{"formula": "low-density amorphous structure of InGaZnO4 at 5.53 grams per cubic centimetre", "case": "O atom (of those within 4 Å) whose 1s level changes most at interstitial H (charge -1)", "xc": "LAK ΔSCF on r²SCAN geometries", "remark": "not checked against measurements; a learned potential made the glass; some sites include a lasting rearrangement of the glass; most sites probably have a lower form", "site-to-site variation (1σ) in the O 1s core-level shift across 31 sites [eV]": 0.33}
{"formula": "non-crystalline Ga2O3", "case": "O atom (of those within 4 Å) whose 1s level changes most at interstitial H (charge -1)", "xc": "HSE06 ΔSCF on r²SCAN geometries", "remark": "not checked against measurements; a learned potential made the glass; some sites aren't minima in HSE06; some sites include a lasting rearrangement of the glass; most sites probably have a lower form", "site-to-site variation (1σ) in the O 1s core-level shift across 16 sites [eV]": 0.56}